Calculations on Ru2RhAl4 (space group R-3m) with r2SCAN meta-GGA yield an electronic density of states near the Fermi level (within about 0.2 eV) of 0.386 states/eV per atom, a polycrystalline shear modulus in the Voigt-Reuss-Hill approximation of 68.99 GPa, a Hill-averaged Young's modulus of 182.7 GPa, an elastic modulus C11 of 292.4 GPa, an elastic modulus C12 of 124.3 GPa and an elastic modulus C13 of 107.4 GPa.
Calculations on VRh3 (space group Pm-3m) (-1.6% isotropic strain within the (001) plane) with r2SCAN meta-GGA (remark: doubtful: the average over energy may be far from the value at the Fermi level itself, and can even change the other way) yield an electronic density of states near the Fermi level (within about 0.2 eV) of 0.552 states/eV per atom.
Calculations on Sc5HfMn4 (space group P4/mmm) with optB86b-vdW+SOC yield an electronic density of states near the Fermi level (within about 0.2 eV) of 1.796 states/eV per atom, a max. atomic spin moment m_s of 3.160 Bohr magnetons and a maximum absolute m_orb over all atomic sites of 0.025 Bohr magnetons.
With r2SCAN+D4, we obtain for rock-salt CdO (+0.8% isotropic strain within the (001) plane) an electronic density of states near the Fermi level (within about 0.2 eV) of 0.051 states/eV per atom.
Calculations on Na2FeH4 (space group I4/mmm) with PBEsol+SOC yield an electronic density of states near the Fermi level (within about 0.2 eV) of 0.454 states/eV per atom and a maximum absolute m_orb over all atomic sites of 0.096 Bohr magnetons.
With DFT-LDA, we obtain for SrPd2AsP3 (space group Imm2) (-1.6% isotropic strain within the (010) plane) an electronic density of states near the Fermi level (within about 0.2 eV) of 0.176 states/eV per atom, a strain energy of 6.287 meV per atom and an average in-plane normal stress (+ tensile, − compressive) of -3.416 GPa.
Calculations on ZrPt3 (space group I4/mmm) with GW (G₀W₀@PBEsol) yield an electronic density of states near the Fermi level (within about 0.2 eV) of 0.422 states/eV per atom and an average Fermi velocity of 4.334 10⁵ m/s.
Calculations on Ni3In4Sn (space group P4mm) with DFT (PBEsol) (remark: doubtful) yield an electronic density of states near the Fermi level (within about 0.2 eV) of 0.430 states/eV per atom.
Calculations on IrSn8 (space group P-62m) with r2SCAN meta-GGA yield an electronic density of states near the Fermi level (within about 0.2 eV) of 0.468 states/eV per atom.
With r2SCAN meta-GGA, we obtain for CrCoGe (space group P63/mmc) an electronic density of states near the Fermi level (within about 0.2 eV) of 0.540 states/eV per atom, a near-E_F spin polarization of 29.97 % and a max. atomic spin moment m_s of 2.710 Bohr magnetons.
Calculations on Pd2NiSiGe2 (space group P-4m2) with r2SCAN meta-GGA yield an electronic density of states near the Fermi level (within about 0.2 eV) of 0.293 states/eV per atom.
With DFT-LDA, we obtain for Nb3CuFe2 (space group P4/mmm) an electronic density of states near the Fermi level (within about 0.2 eV) of 0.987 states/eV per atom, a near-E_F spin polarization of 36.65 % and a max. atomic spin moment m_s of 1.196 Bohr magnetons.